Simulation summary

With GGA-PBEsol, we obtain for PtKO₆I (No. 149) (+1.5% biaxial strain parallel to (112̄0), zero out-of-plane strain) a lowest optical-branch frequency at the BZ center (negative for an imaginary mode) of 91.16 1/cm, an average electronic part of the relative permittivity of 4.268 and a directionally averaged long-wavelength refractive index of 2.066. Calculations on ordered Mo₀.₂₅W₀.₇₅N₂ (No. 187) with GGA-PBEsol yield a c33 of 1016 GPa, a c44 of 230.6 GPa, a maximum phonon frequency at Γ (simulation cell) of 1095 1/cm, a ΔH_mix relative to MoN₂ (P6̄m2) and WN₂ (P6̄m2) of -1.164 meV/atom, a Poisson's ratio ν_H in the Hill approximation of 0.239 and a longitudinal sound velocity v_l (polycrystalline) of 7.825 km/s. With GGA-PBEsol, we obtain for PbSi₄C₅ (No. 82) an ε(0) of 12.6. Calculations on Ga₂Ca₂Se₅ (No. 164) with rev-vdW-DF2 yield a heat of formation of -1.18 eV/atom. Calculations on Sn₃NiCu₅Sb₃ (No. 146) with GGA-PBEsol yield a density of electronic states g(E) within roughly 0.4 eV on either side of the Fermi level of 0.397 states/eV per atom, a G_Hill of 37.64 GPa, a VRH Young's modulus of 100.0 GPa, a maximum phonon frequency at Γ (simulation cell) of 236.4 1/cm, a ΔH_mix relative to Ni₂SnSb (P6̄m2) and Cu₂SnSb (P6̄m2) of 0.438 meV/atom and a Poisson's ratio ν_H in the Hill approximation of 0.328. With r²SCAN, we obtain for Al₃FeTiZr (No. 160) (remark: doubtful) a volume of 16.1 Å³ per atom. Calculations on Hg₂PdRb₂Cl₈ (No. 12) (+1.5% shear, axes [010] and [001]) with PET-MAD-S 1.6 (machine-learned potential) yield an elastic strain energy of 0.088 meV/atom and a shearing stress (τ) of 0.060 GPa. Calculations on Cu₂SrBaS₂F₂ (No. 99) with BEEF-vdW yield a volume of 18.7 Å³ per atom.